Simulation summary

## CuScCl4 (space group Cmcm)
r²SCAN+D4 results
heat of formation: -1.8 eV atom⁻¹